DFT results

When CaEu2MoO6 [P2_1/c] is calculated with r²SCAN, the electrons per atom (filled shells, O 2p) is 4.9 and the band centre from the Fermi level (filled shells, O 2p) is -4.59 eV.
We ran r²SCAN on SrSn3 [R-3m] and found that its electrons per atom (filled shells, Sn 5s) is 1.7, its band centre from the Fermi level (filled shells, Sn 5s) is -6.82 eV, its electrons per atom (filled shells, Sn 5p) is 2.7 and its band centre from the Fermi level (filled shells, Sn 5p) is -2.60 eV.
We ran r²SCAN on Ru2ZnSb [Fm-3m] and found that its electrons per atom (filled shells, Ru 4d) is 7.8, its band centre from the Fermi level (filled shells, Ru 4d) is -2.17 eV, its electrons per atom (filled shells, Zn 3d) is 10, its band centre from the Fermi level (filled shells, Zn 3d) is -7.31 eV, its electrons per atom (filled shells, Sb 5s) is 1.4 and its band centre from the Fermi level (filled shells, Sb 5s) is -10.86 eV.
We ran r²SCAN on La4Pd7Au [P-1] and found that its electrons per atom (filled shells, La 5d) is 2.0, its band centre from the Fermi level (filled shells, La 5d) is -2.63 eV, its electrons per atom (filled shells, La 4f) is 0.2, its band centre from the Fermi level (filled shells, La 4f) is -2.53 eV, its electrons per atom (filled shells, Pd 4d) is 9.3 and its band centre from the Fermi level (filled shells, Pd 4d) is -3.08 eV.
When La3Pt4In7 [C2/m] is calculated with r²SCAN, the electrons per atom (filled shells, In 5s) is 1.1, the band centre from the Fermi level (filled shells, In 5s) is -5.84 eV, the electrons per atom (filled shells, In 5p) is 2.0 and the band centre from the Fermi level (filled shells, In 5p) is -3.05 eV.
When Pd2Pt4In2B [I4/mmm] is calculated with r²SCAN, the electrons per atom (filled shells, Pd 4d) is 9.3, the band centre from the Fermi level (filled shells, Pd 4d) is -3.42 eV, the electrons per atom (filled shells, Pt 5d) is 9.0, the band centre from the Fermi level (filled shells, Pt 5d) is -3.80 eV, the electrons per atom (filled shells, In 5s) is 1.1 and the band centre from the Fermi level (filled shells, In 5s) is -6.77 eV.
We ran r²SCAN on NbSi [Pnma] and found that its electrons per atom (filled shells, Nb 4d) is 4.5, its band centre from the Fermi level (filled shells, Nb 4d) is -3.02 eV, its electrons per atom (filled shells, Si 3p) is 2.7 and its band centre from the Fermi level (filled shells, Si 3p) is -4.64 eV.
When CsTl3Se2 [C2/m] is calculated with r2SCAN+rVV10, the electrons per atom (filled shells, Cs 5p) is 5.9, the band centre from the valence band top (filled shells, Cs 5p) is -8.95 eV, the electrons per atom (filled shells, Tl 6s) is 1.7, the band centre from the valence band top (filled shells, Tl 6s) is -5.05 eV, the electrons per atom (filled shells, Tl 6p) is 1.2 and the electrons per atom (filled shells, Se 4p) is 4.7.
When C13H9BrO [P-1] is calculated with r2SCAN+rVV10, the electrons per atom (filled shells, Br 4p) is 5.0 and the band centre from the valence band top (filled shells, Br 4p) is -2.13 eV.
We ran r²SCAN on Mg4Pd15Sn [P4/mmm] and found that its electrons per atom (filled shells, Pd 4d) is 9.4, its band centre from the Fermi level (filled shells, Pd 4d) is -2.57 eV, its electrons per atom (filled shells, Sn 5s) is 1.4, its band centre from the Fermi level (filled shells, Sn 5s) is -7.49 eV, its electrons per atom (filled shells, Sn 5p) is 2.4 and its band centre from the Fermi level (filled shells, Sn 5p) is -4.24 eV.
When Ni7GaB2 [I4/mmm] is calculated with r²SCAN, the electrons per atom (filled shells, Ni 3d) is 8.8, the band centre from the Fermi level (filled shells, Ni 3d) is -2.03 eV, the electrons per atom (filled shells, Ga 4s) is 1.3, the band centre from the Fermi level (filled shells, Ga 4s) is -7.70 eV, the electrons per atom (filled shells, Ga 4p) is 2.5 and the band centre from the Fermi level (filled shells, Ga 4p) is -4.25 eV.
We ran r2SCAN+rVV10 on AgPbAsTe3 [P21/m] and found that its electrons per atom (filled shells, Te 5p) is 4.3 and its band centre from the valence band top (filled shells, Te 5p) is -2.40 eV.
We ran r2SCAN+U on CuMnTaO6 [P4_2nm] and found that its electrons per atom (filled shells, Cu 3d) is 8.9, its band centre from the valence band top (filled shells, Cu 3d) is -5.15 eV, its electrons per atom (filled shells, Mn 3d) is 4.7, its band centre from the valence band top (filled shells, Mn 3d) is -4.23 eV, its electrons per atom (filled shells, Ta 5d) is 2.3 and its band centre from the valence band top (filled shells, Ta 5d) is -4.19 eV.
We ran r²SCAN on Li3Sn2Cl7 [Cmc21] and found that its electrons per atom (filled shells, Sn 5s) is 1.9, its band centre from the valence band top (filled shells, Sn 5s) is -4.40 eV, its electrons per atom (filled shells, Sn 5p) is 1.3, its electrons per atom (filled shells, Cl 3p) is 5.6 and its band centre from the valence band top (filled shells, Cl 3p) is -2.44 eV.
We ran r²SCAN on CaPd3As [Imma] and found that its electrons per atom (filled shells, Pd 4d) is 9.4, its band centre from the Fermi level (filled shells, Pd 4d) is -3.02 eV, its electrons per atom (filled shells, As 4s) is 1.6, its band centre from the Fermi level (filled shells, As 4s) is -12.04 eV, its electrons per atom (filled shells, As 4p) is 3.8 and its band centre from the Fermi level (filled shells, As 4p) is -4.08 eV.
We ran r²SCAN on LaCoPd2Ga4 [R-3m] and found that its electrons per atom (filled shells, La 5d) is 2.1, its band centre from the Fermi level (filled shells, La 5d) is -1.99 eV, its electrons per atom (filled shells, La 4f) is 0.1, its band centre from the Fermi level (filled shells, La 4f) is -1.43 eV, its electrons per atom (filled shells, Co 3d) is 7.9 and its band centre from the Fermi level (filled shells, Co 3d) is -2.27 eV.
When Ag7Ge [Fm-3m] is calculated with r²SCAN, the electrons per atom (filled shells, Ag 4d) is 9.9, the band centre from the Fermi level (filled shells, Ag 4d) is -4.89 eV, the electrons per atom (filled shells, Ge 4s) is 1.8, the band centre from the Fermi level (filled shells, Ge 4s) is -8.34 eV, the electrons per atom (filled shells, Ge 4p) is 3.2 and the band centre from the Fermi level (filled shells, Ge 4p) is -3.42 eV.
When LaRh3 [R-3m] is calculated with r²SCAN, the electrons per atom (filled shells, La 5d) is 2.1, the band centre from the Fermi level (filled shells, La 5d) is -2.52 eV, the electrons per atom (filled shells, La 4f) is 0.2, the band centre from the Fermi level (filled shells, La 4f) is -1.70 eV, the electrons per atom (filled shells, Rh 4d) is 8.2 and the band centre from the Fermi level (filled shells, Rh 4d) is -2.40 eV.
When Sm3FeAlS7 [P6_3] is calculated with r²SCAN, the electrons per atom (filled shells, Sm 5d) is 1.8, the electrons per atom (filled shells, Fe 3d) is 6.4, the band centre from the valence band top (filled shells, Fe 3d) is -3.24 eV, the electrons per atom (filled shells, Al 3p) is 1.6, the electrons per atom (filled shells, S 3p) is 4.8 and the band centre from the valence band top (filled shells, S 3p) is -3.23 eV.
When Gd3PdAl3Ge2 [P-62m] is calculated with r²SCAN, the electrons per atom (filled shells, Al 3p) is 2.1, the band centre from the Fermi level (filled shells, Al 3p) is -3.39 eV, the electrons per atom (filled shells, Ge 4s) is 1.3, the band centre from the Fermi level (filled shells, Ge 4s) is -9.06 eV, the electrons per atom (filled shells, Ge 4p) is 2.9 and the band centre from the Fermi level (filled shells, Ge 4p) is -2.95 eV.
We ran r²SCAN on La3GeSi [Pmmn] and found that its electrons per atom (filled shells, La 5d) is 2.2, its band centre from the Fermi level (filled shells, La 5d) is -1.59 eV, its electrons per atom (filled shells, La 4f) is 0.1, its band centre from the Fermi level (filled shells, La 4f) is -1.24 eV, its electrons per atom (filled shells, Ge 4s) is 1.3 and its band centre from the Fermi level (filled shells, Ge 4s) is -8.21 eV.
We ran r²SCAN on Cu2AlSe3 [Cc] and found that its electrons per atom (filled shells, Cu 3d) is 9.7, its band centre from the Fermi level (filled shells, Cu 3d) is -2.12 eV, its electrons per atom (filled shells, Al 3p) is 1.7, its electrons per atom (filled shells, Se 4p) is 4.7 and its band centre from the Fermi level (filled shells, Se 4p) is -3.43 eV.
When Ti2Fe2CoRhGa2 [P-4m2] is calculated with r²SCAN, the electrons per atom (filled shells, Rh 4d) is 8.3, the band centre from the Fermi level (filled shells, Rh 4d) is -3.67 eV, the electrons per atom (filled shells, Ga 4s) is 1.2, the band centre from the Fermi level (filled shells, Ga 4s) is -7.87 eV, the electrons per atom (filled shells, Ga 4p) is 2.6 and the band centre from the Fermi level (filled shells, Ga 4p) is -3.84 eV.
We ran r2SCAN+rVV10 on Na(H2SO4)3(HSO4) [P1] and found that its electrons per atom (filled shells, H 1s) is 0.4, its band centre from the valence band top (filled shells, H 1s) is -8.34 eV, its electrons per atom (filled shells, S 3p) is 1.3, its band centre from the valence band top (filled shells, S 3p) is -6.42 eV, its electrons per atom (filled shells, O 2p) is 4.9 and its band centre from the valence band top (filled shells, O 2p) is -3.06 eV.
We ran r²SCAN on LiCeOSe [P4/nmm] and found that its electrons per atom (filled shells, Se 4p) is 5.1 and its band centre from the valence band top (filled shells, Se 4p) is -3.49 eV.
When ZnV2Te4 [I4_1/amd] is calculated with r2SCAN+rVV10, the electrons per atom (filled shells, Te 5p) is 4.7 and the band centre from the Fermi level (filled shells, Te 5p) is -2.83 eV.
We ran r2SCAN+rVV10 on Tl4GaI5 [I4] and found that its electrons per atom (filled shells, Tl 6s) is 2.0, its band centre from the valence band top (filled shells, Tl 6s) is -4.41 eV, its electrons per atom (filled shells, Tl 6p) is 1.0, its electrons per atom (filled shells, Ga 4s) is 2.0, its band centre from the valence band top (filled shells, Ga 4s) is -3.59 eV and its electrons per atom (filled shells, Ga 4p) is 1.0.
When Y2Cr2O7 [I41/a] is calculated with r2SCAN+U, the electrons per atom (filled shells, Y 4d) is 1.1, the band centre from the valence band top (filled shells, Y 4d) is -3.66 eV, the electrons per atom (filled shells, Cr 3d) is 3.9, the band centre from the valence band top (filled shells, Cr 3d) is -3.08 eV, the electrons per atom (filled shells, O 2p) is 4.9 and the band centre from the valence band top (filled shells, O 2p) is -3.05 eV.
We ran r²SCAN on Mn23C6 [Fm-3m] and found that its electrons per atom (filled shells, Mn 3d) is 5.7, its band centre from the Fermi level (filled shells, Mn 3d) is -2.76 eV, its electrons per atom (filled shells, C 2p) is 3.5 and its band centre from the Fermi level (filled shells, C 2p) is -5.39 eV.
We ran r²SCAN on Ti6CuGa2 [P-62m] and found that its electrons per atom (filled shells, Ti 3d) is 2.9, its band centre from the Fermi level (filled shells, Ti 3d) is -1.21 eV, its electrons per atom (filled shells, Cu 3d) is 9.6, its band centre from the Fermi level (filled shells, Cu 3d) is -4.02 eV, its electrons per atom (filled shells, Ga 4s) is 1.2 and its band centre from the Fermi level (filled shells, Ga 4s) is -6.56 eV.
We ran r²SCAN on Nb7S8 [P3m1] and found that its electrons per atom (filled shells, Nb 4d) is 4.3, its band centre from the Fermi level (filled shells, Nb 4d) is -3.42 eV, its electrons per atom (filled shells, S 3p) is 4.4 and its band centre from the Fermi level (filled shells, S 3p) is -5.43 eV.
When SrY3Rh8 [R3m] is calculated with r²SCAN, the electrons per atom (filled shells, Y 4d) is 2.0, the band centre from the Fermi level (filled shells, Y 4d) is -2.47 eV, the electrons per atom (filled shells, Rh 4d) is 8.3 and the band centre from the Fermi level (filled shells, Rh 4d) is -2.41 eV.